DFT results

Within PBE, Zn8Fe4Lu in Fmm2 is found to have a largest spin moment on one atom of 2.070 μB.